compound	symmetry	system	functional	remark	result
rock-salt HfN	Fm-3m	-	TPSS	-	average DOS within approximately ±0.2 eV of the Fermi level 0.299 states/eV per atom; average electron speed at the Fermi level 11.05 10⁵ m/s
ZnSnO2	P4mm	-	rVV10	-	stiffness matrix element C11 92.12 GPa; stiffness matrix element C12 85.74 GPa; stiffness matrix element C13 12.38 GPa; stiffness matrix element C33 20.41 GPa; stiffness matrix element C44 -3.74 GPa
La$_{4}$Zr$_{3}$O$_{12}$	R-3	-0.8% biaxial strain in the (10-10) plane	PET-MAD-S 1.6 (machine-learned potential)	-	cell volume per atom 13.6 Å³ per atom
HfS$_{2}$	-	free-standing 2D crystal, +1.5% uniaxial strain in its plane, at right angles to a shortest lattice vector	DFT-PBE	-	computed VBM–CBM gap 1.40 eV
Hf3GeO8	P-4m2	at 12 GPa	DFT-PBEsol	-	orientationally averaged effective hole mass (harmonic average) 1.225 m_e
ZrMoO2	P-6	-	DFT-PBE	-	average DOS within approximately ±0.4 eV of the Fermi level 0.656 states/eV per atom
HgSiNP	P3m1	+1.5% uniaxial strain along [11-20], other dimensions held	DFT-PBE	-	E(ε) − E(0) 1.586 meV per atom; applied uniaxial stress (σ > 0 for tension) 2.023 GPa
FeRu	Pm-3m	+1% biaxial strain in the (001) plane	DFT-PBEsol	-	average DOS within approximately ±0.4 eV of the Fermi level 0.950 states/eV per atom; highest spin magnetic moment among all atomic sites 2.437 μB; E(ε) − E(0) -0.162 meV per atom; mean in-plane stress σ$_{∥}$ (positive = tensile) 0.201 GPa
RuSn$_{2}$	I4/mcm	-	DFT-PBE	-	average DOS within approximately ±0.2 eV of the Fermi level 0.650 states/eV per atom
InAlN2	P3m1	-	DFT-PBE	-	CBM effective mass 0.15 m_e
ordered Sb$_{1.5}$P$_{2.5}$Ga	R3m	-	PET-OMat-S (machine-learned potential)	doubtful: it relaxed to a cell whose proportions differ from the given one's by over 8%	cell volume per atom 28.1 Å³ per atom
ReSSe	-	free-standing 2D crystal	DFT (LDA)	-	work function 4.73 eV
VTe$_{2}$	-	free-standing 2D crystal	DFT (LDA)	doubtful	average DOS within approximately ±0.2 eV of the Fermi level 0.854 states/eV per atom; DOS spin polarization near E$_{F}$ -8.54 %
NbReB$_{4}$	P-6m2	-	DFT-PBE	-	cell volume per atom 9.4 Å³ per atom
Ti$_{2}$PdPt	Pmm2	-	DFT-PBEsol	-	enthalpy of formation -0.77 eV atom⁻¹
NaLiBa2Pd2H6	P-3m1	-	hybrid DFT (HSE06)	-	computed VBM–CBM gap 2.16 eV